Q: What does PBEsol give for alpha-silicon nitride (-0.75% (0001) biaxial strain)?
A: The a-axis lattice constant is 7.715 angstrom, the c lattice constant is 5.660 angstrom, the density ρ is 3.193 g cm⁻³, the average nearest-neighbor distance is 1.727 angstrom, the d_min(N–first shell) is 1.722 angstrom and the maximum distance from N to its first-shell neighbors is 1.750 angstrom.
In the lab, unstrained Si3N4 (α, P31c) shows a = 7.748 Å (X-ray diffraction) and a density of 3.188 g/cm³ (theoretical density from lattice).

Task: estimate the LDA result for zinc(II) oxide (ZnO) (under uniaxial strain of -1% in the [1-100] direction).
Answer: a-axis lattice constant 3.167 angstrom, c lattice constant 5.166 angstrom, density ρ 5.979 g cm⁻³, average nearest-neighbor distance 1.942 angstrom, d_min(O–first shell) 1.942 angstrom and maximum distance from O to its first-shell neighbors 1.948 angstrom
Measurements on unstrained ZnO (wurtzite, P63mc) find a = 3.249, c = 5.207 Å (298 K, natural zincite). Measurements on unstrained ZnO (zincite, P63mc) find a density of 5.7 g/cm³.

Task: estimate the PBEsol result for LiTi8O13 (space group R-3, rhombohedral) (under 2 GPa).
Answer: a-axis lattice constant 7.640 angstrom, c lattice constant 13.84 angstrom, density ρ 4.256 g cm⁻³, average nearest-neighbor distance 1.969 angstrom, d_min(Li–first shell) 2.734 angstrom and maximum distance from Li to its first-shell neighbors 3.440 angstrom

Task: estimate the PBEsol result for dicobalt silicide (Co2Si) (space group P63/mmc, hexagonal) (under 16 GPa).
Answer: a-axis lattice constant 3.779 angstrom, c lattice constant 4.722 angstrom, density ρ 8.299 g cm⁻³ and average nearest-neighbor distance 2.242 angstrom
As measured, Co2Si (Pnma) at ambient pressure has a density of 7.28 g/cm³ (273 K).

Q: What does rVV10 give for WMo3O12 (space group Pm) (+1.5% uniaxial strain along [100])?
A: The a-axis lattice constant is 3.965 angstrom, the b-axis lattice constant is 3.722 angstrom, the c lattice constant is 14.06 angstrom, the density ρ is 5.312 g cm⁻³, the average nearest-neighbor distance is 1.782 angstrom and the d_min(Mo–first shell) is 1.689 angstrom.

Task: estimate the PBE result for TmCo2C (space group P6222).
Answer: a-axis lattice constant 4.882 angstrom and c lattice constant 7.178 angstrom

Task: estimate the PBE+U result for Gd4Rh4Si3 (space group C2/c, monoclinic).
Answer: a-axis lattice constant 20.82 angstrom, b-axis lattice constant 5.579 angstrom, c lattice constant 7.775 angstrom and interaxial angle β in the conventional cell 109.0 deg

Q: What does PBEsol give for Cs2AuInBr6 (space group P4/mmm)?
A: The a-axis lattice constant is 5.424 angstrom, the c lattice constant is 11.12 angstrom, the density ρ is 5.364 g cm⁻³ and the average nearest-neighbor distance is 2.912 angstrom.